DFT results

V2CrCo (P4/mmm) | PBEsol+DMFT | maximum PM-phase persistent d-shell moment 0.429 Bohr magnetons | maximum instantaneous local moment of a d shell 1.865 Bohr magnetons
Nb4Ru5Co (C2/m), (010) surface plane, 8.4 Å film | PET-OMat-S (machine-learned potential) | specific surface energy 2.33 J m-2
HfTiGe2Se8 (I-4) | PBEsol | near-Fermi-level density of states (DOS, window half-width ≈ 0.4 eV) 0.316 states/eV per atom | HfGeSe4–TiGeSe4 mixing energy (I41/a endmembers as reference) 3.677 meV atom⁻¹
PdSnSe4 (P2/m), 2D slab, 3 layers | r2SCAN+D3(BJ) | mean nearest-neighbour (NN) spacing 2.555 angstrom | thickness excluding van der Waals radii 14.31 angstrom | mean interlayer spacing ⟨d⟩ 5.652 angstrom
PrRuGe (P4/nmm) | r2SCAN | enthalpy of formation -0.85 eV atom⁻¹
KNa2Ag3P2 (R-3m), Na_K⁰ defect, 32-atom cell, from the pure elements | PBEsol | E_form 0.45 eV
Ga2AlAsSe3 (Cm), (010) surface plane, 9.7 Å film | HSE06 (remark: doubtful: the cell's symmetry or starting geometry may have kept it from a lower structure) | specific surface energy 0.44 J m-2
TiAl2 (I41/amd), Ge_Al defect (next to 6 Al and 6 Ti), 1 in 16 | HSE06 | near-Fermi-level density of states (DOS, window half-width ≈ 0.4 eV) 0.347 states/eV per atom
Ta3B2As (P63/mmc), B_As⁰ defect, 36-atom cell, from the pure elements | MACE-MPA-0 (machine-learned potential) | E_form 1.09 eV
Nb6FeSn2 (P31m), Ge_Sn defect, 1 in 6 | PET-OMAD-S (machine-learned potential) | ΔE_sub -0.91 eV
Ba2Rh3PdSb4 (P-4m2), V_Sb⁰ defect (site 3 of 3), 30-atom cell | HISS | near-Fermi-level density of states (DOS, window half-width ≈ 0.4 eV) 0.372 states/eV per atom
Ba2Zn2Al (C2/m) | r2SCAN+SOC (remark: doubtful: it includes the strain energy of another functional's geometry) | enthalpy of formation -0.20 eV atom⁻¹
NaAuC2 (P4/mmm) | PBEsol | Voigt–Reuss–Hill shear modulus 25.71 GPa | Young's modulus (Voigt–Reuss–Hill average) 66.16 GPa | Voigt-Reuss-Hill Poisson ratio ν_VRH 0.287
Co5Ge3 (P63/mcm) | r2SCAN+rVV10 | near-Fermi-level density of states (DOS, window half-width ≈ 0.4 eV) 0.652 states/eV per atom | spin polarisation near the Fermi level -50.28 % | largest atomic spin magnetic moment 1.257 Bohr magnetons
TiTe5 (Cmcm) | r2SCAN+D3(BJ) | average volume per atom 31.8 Å^3/atom
Fr2NaAlCl6 (Fm-3m), Pb_Na defect, 1 in 4 | PBEsol | total spin moment per cell 1 Bohr magnetons | largest atomic spin magnetic moment 0.236 Bohr magnetons
LaAuCu4 (F-43m), neutral La vacancy, 24-atom cell | r2SCAN | mean radial shift ⟨Δr⟩ of the defect's first neighbours (negative if inward) -0.132 angstrom | largest atomic shift in the host crystal 0.213 angstrom
LaPdSb2, (100)-oriented slab, about 9 Å thick, with As for the outermost Sb | r2SCAN | near-Fermi-level density of states (DOS, window half-width ≈ 0.2 eV) 0.509 states/eV per atom
In2Ga3Al3Sb8 (P1), neutral In-on-Al antisite (site 2 of 3), 32-atom cell | HSE06 | mean radial shift ⟨Δr⟩ of the defect's first neighbours (negative if inward) 0.106 angstrom | largest atomic shift in the host crystal 0.136 angstrom
Ba2Na2SeSF2 (Imma) | r2SCAN | average volume per atom 23.3 Å^3/atom
Al4AsSb3 (P3m1), (11-20) surface plane, 6.4 Å film | HSEsol | ionisation energy 5.54 eV
LiZrRhSn (F-43m), V_Sn⁰ defect, 32-atom cell | r2SCAN | mean radial shift ⟨Δr⟩ of the defect's first neighbours (negative if inward) -0.045 angstrom | largest atomic shift in the host crystal 0.143 angstrom
SrCa2Ga (P4/mmm), (110) surface plane, 10.6 Å film | r2SCAN | near-Fermi-level density of states (DOS, window half-width ≈ 0.2 eV) 0.874 states/eV per atom
Sc3Si2 (P4/mbm), Al_Si defect, 1 in 12 | r2SCAN+rVV10 | near-Fermi-level density of states (DOS, window half-width ≈ 0.4 eV) 0.843 states/eV per atom